First-principles data

Within DFT-r2SCAN, Ba4PBiO (I4mm) is found to have a calculated VBM–CBM gap of 0.90 eV.